First-principles data

* Y2Ir4CuP3 [P-4m2], C_P defect (4-fold site), 1 in 12: HSE12s density of states within about 0.4 eV of the Fermi level 0.213 states/eV per atom
* PdAuAl4, (101)-oriented slab, about 14 Å thick ({111} on the underlying cubic axes), with Ga for the outermost Al: HISS (remark: doubtful) density of states within about 0.2 eV of the Fermi level 0.375 states/eV per atom